Relaxed structures from a DFT study of an ordered monolayer of the alcohol C8H18O (R-OH → RO* + H*, R = octyl, H* on a surface anion) on bare monoclinic ZrO2(001)

They can include metastable forms, forms that only their symmetry keeps from distorting, and reference structures, such as a clean host or a free molecule. Many lattices were held, and may come from another functional. Learned potentials proposed many of the starting structures, and made any amorphous part.

A slab (8 C, 18 H, 17 O and 8 Zr atoms), relaxed in rev-vdW-DF2 with the first 6 atoms held:
51
Lattice="5.1277 0 0 0 5.2321 0 0 0 42" pbc="T T F"
O 4.068 3.734 1
O 1.314 1.067 1.239
Zr 2.827 5.001 1.897
Zr 0.121 2.426 2.085
O 1.55 3.726 2.686
O 3.697 1.302 2.989
O 3.977 3.989 3.587
O 0.916 1.588 4.016
Zr 2.532 2.808 4.496
Zr 4.817 0.199 4.844
O 1.278 4.184 5.328
O 3.237 1.272 5.767
O 3.676 3.835 6.179
O 0.466 0.948 6.772
Zr 2.136 4.979 7.133
Zr 4.424 2.415 7.556
O 0.906 3.587 8.002
O 2.84 1.305 8.45
O 3.262 3.978 8.766
O 0.017 1.75 9.595
Zr 1.79 2.773 9.901
Zr 3.894 0.183 10.109
O 0.618 4.456 10.707
O 2.465 1.219 11.034
H 1.279 5.146 11.014
O 3.134 3.796 11.312
H 4.084 2.394 12.496
C 3.612 3.393 12.595
H 4.405 4.098 12.909
H 1.481 5.2 13.24
H 1.697 2.692 13.293
C 2.52 3.338 13.654
C 1.983 4.703 14.089
H 2.834 0.129 14.358
H 2.948 2.821 14.534
H 5.045 1.184 14.856
H 0.198 3.911 15.029
C 1.025 4.604 15.277
C 0.447 0.718 15.713
H 1.276 1.408 15.963
H 1.552 4.14 16.135
H 3.615 2.494 16.548
H 3.764 5.199 16.637
C 4.621 0.615 16.905
C 4.104 1.969 17.39
H 0.008 0.101 17.741
H 4.963 2.603 17.68
H 2.246 1.253 18.283
C 3.126 1.859 18.558
H 2.765 2.849 18.879
H 3.601 1.377 19.429

A slab (8 C, 18 H, 17 O and 8 Zr atoms), relaxed in rev-vdW-DF2 with the first 6 atoms held:
51
Lattice="5.1277 0 0 0 5.2321 0 0 0 42" pbc="T T F"
O 4.068 3.734 1
O 1.314 1.067 1.239
Zr 2.827 5.001 1.897
Zr 0.121 2.426 2.085
O 1.55 3.726 2.686
O 3.697 1.302 2.989
O 3.975 3.99 3.589
O 0.915 1.589 4.013
Zr 2.527 2.814 4.498
Zr 4.813 0.205 4.842
O 1.273 4.188 5.329
O 3.237 1.279 5.767
O 3.671 3.844 6.182
O 0.467 0.96 6.766
Zr 2.132 4.987 7.134
Zr 4.418 2.419 7.557
O 0.899 3.6 8.007
O 2.832 1.313 8.446
O 3.26 3.985 8.77
O 0.01 1.746 9.584
Zr 1.781 2.78 9.892
Zr 3.889 0.187 10.118
O 0.598 4.441 10.737
O 2.444 1.22 11.025
H 1.261 5.13 11.041
O 3.119 3.805 11.307
H 4.411 2.999 12.695
C 3.378 3.403 12.652
H 2.693 2.572 12.889
H 4.68 0.773 13.011
H 2.348 5.143 13.405
C 3.218 4.521 13.68
C 4.447 0.169 13.911
H 0.202 4.754 14.077
H 0.669 2.548 14.641
H 2.968 4.039 14.644
H 3.401 1.767 14.926
C 4.256 1.093 15.115
C 0.354 1.921 15.5
H 1.204 1.243 15.71
H 3.96 0.476 15.987
H 1.619 4.286 16.34
H 4.381 3.49 16.504
C 0.096 2.806 16.72
C 1.304 3.626 17.169
H 2.155 2.947 17.362
H 4.885 2.169 17.562
H 0.165 5.139 18.25
C 1.025 4.468 18.413
H 1.891 5.093 18.685
H 0.786 3.829 19.278

A slab (8 C, 18 H, 17 O and 8 Zr atoms), relaxed in rev-vdW-DF2 with the first 6 atoms held:
51
Lattice="5.1277 0 0 0 5.2321 0 0 0 42" pbc="T T F"
O 4.068 3.734 1
O 1.314 1.067 1.239
Zr 2.827 5.001 1.897
Zr 0.121 2.426 2.085
O 1.55 3.726 2.686
O 3.697 1.302 2.989
O 3.978 3.989 3.587
O 0.915 1.591 4.017
Zr 2.53 2.813 4.497
Zr 4.819 0.197 4.843
O 1.283 4.194 5.321
O 3.236 1.273 5.771
O 3.674 3.833 6.181
O 0.461 0.943 6.774
Zr 2.142 4.993 7.135
Zr 4.396 2.392 7.556
O 0.907 3.58 7.985
O 2.848 1.283 8.459
O 3.27 3.972 8.768
O 0.006 1.743 9.591
Zr 1.699 2.902 9.896
Zr 3.99 0.117 10.104
O 0.585 4.424 10.633
H 1.678 0.47 11.123
O 2.376 1.198 11.091
O 3.127 3.801 11.326
H 4.502 2.979 12.624
C 3.463 3.374 12.645
H 2.796 2.537 12.906
H 4.765 0.751 12.979
H 2.459 5.084 13.489
C 3.353 4.47 13.701
C 4.577 0.136 13.883
H 0.348 4.734 14.006
H 0.774 2.547 14.604
H 3.165 3.969 14.668
H 3.541 1.706 14.948
C 4.414 1.046 15.102
C 0.505 1.894 15.459
H 1.377 1.234 15.625
H 4.157 0.415 15.976
H 1.728 4.282 16.311
H 4.526 3.408 16.541
C 0.268 2.744 16.709
C 1.468 3.589 17.132
H 2.345 2.93 17.27
H 5.108 2.078 17.546
H 0.338 5.041 18.305
C 1.219 4.386 18.412
H 2.081 5.022 18.669
H 1.03 3.715 19.266

A slab (16 C, 36 H, 50 O and 24 Zr atoms), relaxed in rev-vdW-DF2 with the first 18 atoms held:
126
Lattice="-10.2553 5.2321 0 -5.1277 -5.2321 0 0 0 42" pbc="T T F"
O -11.315 -1.499 1
O -6.187 -1.498 1
O -11.315 3.734 1
O -14.069 1.067 1.239
O -8.942 1.067 1.239
O -3.814 1.067 1.239
Zr -12.556 -0.231 1.897
Zr -7.429 -0.231 1.897
Zr -2.301 -0.231 1.897
Zr -5.007 -2.806 2.085
Zr -10.134 2.426 2.085
Zr -5.007 2.426 2.085
O -8.705 -1.506 2.686
O -3.577 -1.506 2.686
O -8.705 3.726 2.686
O -6.558 -3.93 2.989
O -11.686 1.302 2.989
O -6.558 1.302 2.989
O -6.282 -1.25 3.583
O -11.412 -1.239 3.588
O -11.416 3.981 3.622
O -4.196 -3.664 3.999
O -9.328 1.574 3.994
O -4.193 1.579 3.973
Zr -7.739 -2.411 4.49
Zr -2.615 -2.418 4.523
Zr -7.734 2.813 4.496
Zr -5.428 -5.025 4.848
Zr -10.584 0.221 4.843
Zr -5.428 0.214 4.814
O -9.009 -1.05 5.343
O -3.86 -1.048 5.335
O -9.021 4.132 5.378
O -6.993 -3.942 5.759
O -12.147 1.284 5.79
O -6.998 1.286 5.754
O -11.729 -1.367 6.163
O -6.603 -1.375 6.168
O -1.487 -1.383 6.279
O -4.625 -4.25 6.725
O -4.598 1.028 6.65
O -9.752 1.05 6.736
Zr -8.115 -0.229 7.123
Zr -13.27 -0.285 7.162
Zr -3.03 -0.23 7.178
Zr -5.886 -2.844 7.498
Zr -5.801 2.426 7.519
Zr -10.98 2.409 7.601
O -4.292 -1.603 7.983
O -9.408 -1.496 8.042
O -9.447 3.66 8.134
O -7.45 -3.888 8.405
O -7.373 1.28 8.414
O -12.546 1.268 8.475
O -12.096 -1.313 8.746
O -6.969 -1.285 8.799
O -1.933 -1.242 8.996
O -4.947 1.59 9.322
O -5.055 -3.668 9.454
O -10.104 1.518 9.593
Zr -8.366 2.609 9.786
Zr -3.517 -2.383 9.887
Zr -8.59 -2.299 9.891
Zr -6.142 0.129 10.129
Zr -11.661 0.282 10.173
Zr -1.349 0.382 10.206
O -4.537 -0.945 10.779
O -10.335 -1.306 10.909
O -13.356 -0.878 10.939
O -7.105 1.699 11.028
O -7.782 -3.713 11.065
H -10.944 -2.061 11.147
O -12.627 1.748 11.117
O -7.626 -0.957 11.257
H -14.159 -0.564 11.441
O -10.755 4.697 11.771
C -8.003 -0.79 12.633
H -9.707 2.489 12.62
H -5.566 -2.253 12.704
H -8.635 0.114 12.71
H -8.613 -1.66 12.937
H -1.784 -1.671 12.923
C -11.078 4.091 13.034
H -6.152 0.171 13.156
H -7.376 2.261 13.416
H -13.497 -0.673 13.505
C -6.783 -0.659 13.528
C -10.001 3.11 13.491
C -5.938 -1.921 13.688
H -0.952 -0.334 13.782
H -3.454 -3.264 13.985
H -6.568 -2.739 14.083
C -8.764 3.742 14.136
H -4.13 -0.859 14.199
H -10.46 2.406 14.208
H -4.973 1.832 14.328
H -11.124 -1.128 14.448
C -7.658 2.715 14.384
H -7.136 -0.331 14.523
C -4.762 -1.661 14.629
C -3.895 -2.88 14.926
H -8.066 1.893 15.007
C -11.537 -1.952 15.064
H -9.065 4.215 15.091
H -4.53 -3.696 15.324
H -11.768 1.031 15.31
C -5.321 2.232 15.3
H -2.742 1.196 15.411
H -2.153 -1.747 15.534
H -8.78 -1.644 15.53
H -5.151 -1.258 15.586
H -5.757 1.371 15.843
C -2.781 -2.57 15.929
H -11.818 -1.498 16.033
C -9.244 -2.481 16.085
C -12.152 1.461 16.253
C -8.201 -3.568 16.353
H -12.772 0.668 16.71
H -10.335 2.573 16.729
H -7.31 -3.166 16.861
H -3.228 -2.18 16.864
H -9.589 -2.053 17.045
H -3.489 0.862 16.986
C -10.984 1.802 17.177
H -10.36 0.918 17.386
H -11.345 2.196 18.141

A slab (16 C, 36 H, 50 O and 24 Zr atoms), relaxed in rev-vdW-DF2 with the first 18 atoms held:
126
Lattice="-10.2553 5.2321 0 -5.1277 -5.2321 0 0 0 42" pbc="T T F"
O -11.315 -1.499 1
O -6.187 -1.498 1
O -11.315 3.734 1
O -14.069 1.067 1.239
O -8.942 1.067 1.239
O -3.814 1.067 1.239
Zr -12.556 -0.231 1.897
Zr -7.429 -0.231 1.897
Zr -2.301 -0.231 1.897
Zr -5.007 -2.806 2.085
Zr -10.134 2.426 2.085
Zr -5.007 2.426 2.085
O -8.705 -1.506 2.686
O -3.577 -1.506 2.686
O -8.705 3.726 2.686
O -6.558 -3.93 2.989
O -11.686 1.302 2.989
O -6.558 1.302 2.989
O -11.41 -1.253 3.606
O -6.288 -1.243 3.601
O -11.409 3.991 3.583
O -4.208 -3.641 4.001
O -9.325 1.573 4
O -4.199 1.576 3.99
Zr -7.736 -2.42 4.505
Zr -2.614 -2.403 4.49
Zr -7.734 2.815 4.517
Zr -5.442 -5.016 4.832
Zr -10.559 0.201 4.841
Zr -5.441 0.217 4.838
O -3.873 -1.048 5.343
O -8.984 4.201 5.324
O -9.011 -1.094 5.375
O -7.011 -3.944 5.764
O -12.13 1.297 5.755
O -7.006 1.282 5.773
O -11.732 -1.374 6.24
O -6.595 -1.38 6.215
O -1.472 -1.364 6.158
O -4.649 -4.243 6.742
O -9.754 0.993 6.707
O -4.609 1.026 6.717
Zr -2.99 -0.226 7.146
Zr -8.135 -0.26 7.167
Zr -13.276 -0.24 7.155
Zr -11.003 2.402 7.466
Zr -5.848 -2.814 7.573
Zr -5.822 2.393 7.589
O -4.211 -1.634 8.03
O -9.397 3.607 7.962
O -9.471 -1.477 8.149
O -7.363 -3.959 8.445
O -12.542 1.32 8.411
O -7.406 1.268 8.441
O -7.019 -1.283 8.831
O -1.83 -1.283 8.76
O -12.179 -1.302 8.899
O -10.165 1.596 9.426
O -5.001 1.601 9.444
O -5.038 -3.549 9.575
Zr -3.326 -2.48 9.827
Zr -8.626 2.834 9.872
Zr -8.5 -2.422 9.99
Zr -11.199 0.036 10.063
Zr -1.151 0.123 10.135
Zr -6.388 0.268 10.145
O -4.533 -0.832 10.697
O -9.603 4.356 10.746
O -9.945 -1.186 10.875
H -3.868 -0.151 10.997
O -12.84 0.925 11.039
O -2.567 1.214 11.039
H -13.618 0.257 11.067
O -7.488 1.689 11.058
O -2.017 -1.581 11.249
O -7.263 -1.227 11.363
H -10.748 2.068 12.254
H -5.886 -2.992 12.433
C -2.024 -1.727 12.681
C -7.335 -1.457 12.777
H -3.021 -2.097 12.989
H -8.291 -1.968 12.989
H -1.902 -0.724 13.13
H -10.389 -0.053 13.231
C -11.19 2.526 13.157
C -6.17 -2.325 13.266
H -7.37 -0.481 13.298
H -5.288 -1.701 13.489
H -12.67 1.042 13.609
H -10.36 3.068 13.643
H -10.256 -2.438 13.81
H -5.077 -4.702 14.054
C -11.735 1.418 14.061
H -7.452 -3.772 14.2
C -10.775 0.24 14.228
H -12.374 -1.208 14.312
H -4.808 0.338 14.397
C -6.557 -3.179 14.472
H -9.887 0.542 14.816
C -5.449 -4.128 14.929
C -10.551 -2.224 14.856
C -11.44 -0.982 14.866
H -7.007 1.543 14.863
H -12.011 1.831 15.05
H -4.581 -3.547 15.297
H -6.865 -2.535 15.318
H -9.613 -2.014 15.407
C -5.16 0.548 15.423
C -6.088 1.763 15.44
H -1.66 -0.44 15.63
H -9.573 3.829 15.572
H -5.66 -0.359 15.799
H -11.748 -0.747 15.903
C -0.786 0.126 16.009
H -4.267 0.723 16.046
H -6.415 1.968 16.476
C -9.966 4.368 16.456
H -6.28 -4.538 16.886
H -14.231 -0.312 16.877
H -9.124 1.722 16.932
H -11.375 2.856 17.082
C -10.468 3.349 17.48
C -9.424 2.289 17.829
H -8.515 2.75 18.247
H -10.788 3.878 18.396
H -9.806 1.569 18.57

A slab (16 C, 36 H, 50 O and 24 Zr atoms), relaxed in rev-vdW-DF2 with the first 18 atoms held:
126
Lattice="-10.2553 5.2321 0 -5.1277 -5.2321 0 0 0 42" pbc="T T F"
O -11.315 -1.499 1
O -6.187 -1.498 1
O -11.315 3.734 1
O -14.069 1.067 1.239
O -8.942 1.067 1.239
O -3.814 1.067 1.239
Zr -12.556 -0.231 1.897
Zr -7.429 -0.231 1.897
Zr -2.301 -0.231 1.897
Zr -5.007 -2.806 2.085
Zr -10.134 2.426 2.085
Zr -5.007 2.426 2.085
O -8.705 -1.506 2.686
O -3.577 -1.506 2.686
O -8.705 3.726 2.686
O -6.558 -3.93 2.989
O -11.686 1.302 2.989
O -6.558 1.302 2.989
O -6.282 -1.259 3.612
O -11.407 -1.241 3.573
O -11.42 3.994 3.609
O -4.203 -3.659 4.002
O -9.328 1.585 3.983
O -4.187 1.562 3.986
Zr -7.732 -2.428 4.515
Zr -2.616 -2.415 4.514
Zr -7.734 2.821 4.476
Zr -10.572 0.224 4.822
Zr -5.411 0.194 4.836
Zr -5.451 -5.013 4.856
O -8.992 -1.043 5.315
O -9.007 4.177 5.346
O -3.887 -1.106 5.393
O -6.982 1.289 5.735
O -7.011 -3.952 5.785
O -12.142 1.289 5.783
O -11.728 -1.368 6.128
O -1.482 -1.374 6.217
O -6.613 -1.391 6.262
O -9.748 1.027 6.691
O -4.6 0.99 6.682
O -4.631 -4.214 6.766
Zr -13.257 -0.266 7.134
Zr -8.149 -0.244 7.127
Zr -3.012 -0.27 7.21
Zr -5.841 2.405 7.435
Zr -5.872 -2.85 7.625
Zr -10.989 2.416 7.559
O -9.416 -1.576 7.955
O -9.394 3.644 8.036
O -4.356 -1.514 8.163
O -7.391 1.305 8.355
O -7.463 -3.934 8.454
O -12.56 1.256 8.463
O -12.042 -1.344 8.722
O -1.826 -1.312 8.86
O -7.099 -1.255 8.981
O -10.17 1.595 9.44
O -5.007 1.571 9.373
O -5.075 -3.619 9.582
Zr -8.442 2.618 9.701
Zr -3.294 -2.591 9.837
Zr -8.754 -2.276 9.905
Zr -6.26 0.227 10.146
Zr -11.491 0.123 10.177
Zr -1.503 0.399 10.314
O -9.944 -0.99 10.838
O -13.252 -0.978 10.929
O -3.241 -0.813 10.941
O -7.601 1.316 10.993
O -12.494 1.587 11.123
O -7.648 -3.361 11.154
H -14.052 -0.6 11.403
H -3.97 -0.631 11.597
O -10.621 4.742 11.725
O -5.667 -0.667 11.829
H -9.561 2.46 12.431
H -11.917 3.459 12.713
C -10.98 4.004 12.914
H -7.087 -1.583 13.022
C -6.271 -0.843 13.126
H -4.231 -2.963 13.156
H -7.228 2.352 13.155
C -9.889 3.027 13.323
H -6.714 0.122 13.425
H -13.494 -0.652 13.479
H -0.912 -0.501 13.729
H -5.81 -3.374 13.825
C -4.888 -2.802 14.033
H -4.85 1.94 13.995
H -10.336 2.271 13.99
C -8.689 3.671 14.021
C -5.273 -1.326 14.167
H -11.053 -1.035 14.235
H -4.383 -0.669 14.16
C -7.507 2.719 14.159
H -12.485 1.598 14.485
H -7.83 1.828 14.736
C -11.408 -1.9 14.831
H -7.678 -3.92 14.984
C -5.149 2.319 14.994
H -9.007 4.012 15.024
H -8.601 -1.551 15.129
H -2.469 -2.053 15.248
H -5.752 -1.178 15.154
C -4.207 -3.361 15.291
H -4.394 -4.446 15.359
C -12.951 2.1 15.355
H -5.537 1.443 15.552
C -9.039 -2.382 15.715
H -11.686 -1.501 15.827
H -10.386 1.086 15.827
C -7.995 -3.475 15.943
H -4.683 -2.918 16.187
H -7.095 -3.092 16.449
H -10.491 2.718 16.504
H -3.281 0.945 16.564
C -12.322 1.574 16.648
H -9.34 -1.947 16.687
C -10.796 1.667 16.675
H -12.625 0.518 16.794
H -12.74 2.131 17.51
C -10.174 1.16 17.975
H -9.075 1.238 17.951
H -10.433 0.103 18.15
H -10.534 1.738 18.841

A slab (16 C, 36 H, 50 O and 24 Zr atoms), relaxed in rev-vdW-DF2 with the first 18 atoms held:
126
Lattice="-10.2553 5.2321 0 -5.1277 -5.2321 0 0 0 42" pbc="T T F"
O -11.315 -1.499 1
O -6.187 -1.498 1
O -11.315 3.734 1
O -14.069 1.067 1.239
O -8.942 1.067 1.239
O -3.814 1.067 1.239
Zr -12.556 -0.231 1.897
Zr -7.429 -0.231 1.897
Zr -2.301 -0.231 1.897
Zr -5.007 -2.806 2.085
Zr -10.134 2.426 2.085
Zr -5.007 2.426 2.085
O -8.705 -1.506 2.686
O -3.577 -1.506 2.686
O -8.705 3.726 2.686
O -6.558 -3.93 2.989
O -11.686 1.302 2.989
O -6.558 1.302 2.989
O -6.281 -1.253 3.602
O -11.41 -1.239 3.588
O -11.415 3.987 3.601
O -4.199 -3.658 3.991
O -9.338 1.594 4.003
O -4.2 1.577 4.002
Zr -7.734 -2.416 4.512
Zr -2.604 -2.427 4.504
Zr -7.743 2.828 4.49
Zr -5.438 -5.019 4.838
Zr -10.575 0.22 4.836
Zr -5.435 0.202 4.839
O -8.979 -1.022 5.314
O -9 4.179 5.345
O -3.879 -1.09 5.366
O -7.004 -3.951 5.771
O -12.142 1.285 5.761
O -7.006 1.297 5.758
O -11.729 -1.364 6.169
O -6.6 -1.372 6.227
O -1.462 -1.385 6.22
O -4.611 -4.221 6.719
O -4.636 0.984 6.71
O -9.78 0.984 6.755
Zr -3.008 -0.261 7.15
Zr -8.145 -0.243 7.147
Zr -13.254 -0.249 7.16
Zr -5.879 2.404 7.471
Zr -5.814 -2.833 7.571
Zr -10.964 2.421 7.591
O -9.382 -1.648 7.931
O -9.335 3.589 8.048
O -4.331 -1.495 8.124
O -7.423 -3.945 8.433
O -12.476 1.244 8.44
O -7.412 1.31 8.42
O -12.077 -1.301 8.806
O -1.911 -1.275 8.834
O -7.048 -1.291 8.887
O -5.016 -3.618 9.429
O -5.038 1.624 9.43
O -10.188 1.708 9.623
Zr -8.555 -2.477 9.795
Zr -8.41 2.711 9.904
Zr -3.477 -2.33 10.022
Zr -6.177 0.129 10.096
Zr -11.512 0.216 10.134
Zr -1.236 0.235 10.123
O -9.537 -0.825 10.712
O -9.678 4.402 10.718
O -4.893 -1.14 10.894
O -7.466 -3.565 11.034
H -14.153 -0.122 10.986
H -8.887 -0.089 10.964
O -7.664 1.06 11.037
O -12.917 1.273 11.033
O -12.278 -1.459 11.325
O -2.191 -1.189 11.37
H -10.015 -2.565 12.606
H -10.777 2.689 12.571
C -7.408 3.778 12.74
C -2.113 -1.14 12.801
H -13.345 -0.729 12.95
H -7.761 2.768 13.024
H -10.847 -0.168 13.115
H -1.655 -0.173 13.088
H -3.141 -1.139 13.208
C -11.523 2.937 13.349
H -7.624 -3.13 13.356
C -11.292 -1.089 13.54
H -12.147 2.039 13.486
C -10.231 -2.185 13.622
H -8.558 -0.824 13.677
H -5.139 -3.472 13.958
H -9.342 1.732 14.217
H -5.505 2.189 14.195
C -8.938 -1.683 14.266
C -7.839 -2.74 14.367
H -6.221 -1.303 14.438
H -10.158 4.192 14.439
H -11.614 -0.813 14.563
C -10.772 3.291 14.633
H -8.206 -3.599 14.965
C -5.413 -3.227 15.004
C -6.551 -2.205 14.993
C -9.852 2.161 15.102
H -3.803 -1.792 15.343
H -9.165 -1.282 15.274
H -7.326 1.193 15.378
H -11.477 3.57 15.439
H -5.775 -4.168 15.457
H -10.45 1.335 15.53
H -13.61 1.756 15.715
H -8.301 3.527 15.712
C -4.177 -2.742 15.761
H -6.752 -1.869 16.029
C -8.785 2.611 16.103
H -5.035 0.693 16.382
C -7.707 1.554 16.354
H -6.11 2.964 16.702
H -4.41 -2.565 16.824
H -8.154 0.669 16.845
H -9.258 2.904 17.059
C -6.53 2.062 17.188
C -5.427 1.018 17.361
H -5.807 0.121 17.877
H -4.582 1.411 17.947
H -6.894 2.392 18.178
